DFT results

MnNi$_3$Ga [C2/c] by PBEsol => lattice constant a 4.246 Å, lattice constant b 12.89 Å, lattice constant c 4.252 Å, density 8.884 g/cm³, mean distance to the nearest neighbour 2.465 Å, β of the conventional cell 104.9 °
Cu$_2$HgSiSe$_2$Te$_2$ [Fmm2], In at the Hg position, 1 out of 4 by r²SCAN => lattice constant a 8.586 Å, lattice constant b 8.485 Å, lattice constant c 11.18 Å, mean distance from the doped site to its 4 nearest neighbours 2.840 Å, change in volume per atom 0.666 %
MgPt$_6$Ga [P4/mmm], Al at the Pt position (next to 4 Mg and 8 Pt), 1 out of 24 by r²SCAN => lattice constant a 3.939 Å, lattice constant c 7.741 Å, mean distance from the doped site to its 12 nearest neighbours 2.764 Å, change in volume per atom -0.132 %
AgSbSe$_3$ [C2/m] by r²SCAN => lattice constant a 14.84 Å, lattice constant b 3.944 Å, lattice constant c 10.09 Å